compound  system  method  remark  result
amorphous-phase InGaZnO4  Ga atom (bonded to 5 O; to 4 O without the defect; 2.82 Å from the defect) at an O vacancy holding two H (charge +2; as one H on metal and a hydroxyl; the missing O was bonded to 2 In, 1 Ga and 1 Zn; nearest metals Ga at 2.0 Å, In at 2.2 Å, Zn at 2.5 Å, In at 2.5 Å and Zn at 3.2 Å)  HSE06 on r2SCAN geometries  such values missed their lab check; a learned potential made the glass  quadrupole coupling C_Q of ⁷¹Ga 21.7 MHz
amorphous-phase Ga2O3  Ga atom (bonded to 4 O at 1.79 to 1.97 Å), defect-free, quenched sample 2  r2SCAN  such values missed their lab check; a learned potential made the glass  quadrupole coupling C_Q of ⁷¹Ga 35.0 MHz; field-gradient asymmetry η 0.18